* 1:2 ordered perovskite barium magnesium tantalum oxide, (01-12)-oriented surface, terminated by half a layer of O over BaTaO: r²SCAN change in distance of the outermost O atoms from the slab midplane on relaxation 0.38 angstrom